DFT results

When the reaction Co(Me-amd)2(g) + 2 SiH4(g) → CoSi2(s) + 2 CH3CHNCH3(g) + 2 HCN(g) + 5 H2(g) (Me-amd: N,N'-dimethylacetamidinate) is calculated with RPBE//rev-vdW-DF2 (remark: this method missed its lab check, putting depositions too far uphill), the ZPE-uncorrected reaction energy (electronic energies only) is 0.51 eV, the ΔG_rxn (200 °C, each gas at 1 bar) is -3.70 eV, the ΔG_rxn (300 °C, each gas at 1 bar) is -4.45 eV and the ΔG_rxn (400 °C, each gas at 1 bar) is -5.21 eV.
We ran RPBE//rev-vdW-DF2 on the reaction ZrF4(g) + 4 SiH2Cl2(g) → ZrSi2(s) + 2 SiF2(g) + 8 HCl(g), per ZrF4 consumed (remark: this method missed its lab check, putting depositions too far uphill) and found that its ZPE-uncorrected reaction energy (electronic energies only) is 8.50 eV, its ΔG_rxn (200 °C, each gas at 1 bar) is 5.26 eV, its ΔG_rxn (300 °C, each gas at 1 bar) is 4.63 eV and its ΔG_rxn (400 °C, each gas at 1 bar) is 4.00 eV.
We ran optB88-vdW//rev-vdW-DF2 on the reaction Cu(P(CH3)3)Cp(g) + 7/20 H2O(g) → Cu(s) + 19/20 CpH(g) + P(CH3)3(g) + 1/10 CO2(g) + 3/20 CO(g) (remark: this method missed its lab check, putting depositions too far uphill) and found that its ZPE-uncorrected reaction energy (electronic energies only) is -0.10 eV, its ΔG_rxn (200 °C, each gas at 1 bar) is -0.69 eV, its ΔG_rxn (300 °C, each gas at 1 bar) is -0.80 eV and its ΔG_rxn (400 °C, each gas at 1 bar) is -0.90 eV.
When the reaction Ni(Me-amd)2(g) + 7 CH3CH2OH(g) → Ni(s) + 7 CH2CHOH(g) + 2 N2(g) + 8 CH4(g) (Me-amd: N,N'-dimethylacetamidinate) is calculated with r²SCAN+rVV10//rev-vdW-DF2 (remark: this method missed its lab check, putting depositions too far uphill), the ZPE-uncorrected reaction energy (electronic energies only) is 2.32 eV, the ΔG_rxn (200 °C, each gas at 1 bar) is -4.65 eV, the ΔG_rxn (300 °C, each gas at 1 bar) is -5.90 eV and the ΔG_rxn (400 °C, each gas at 1 bar) is -7.14 eV.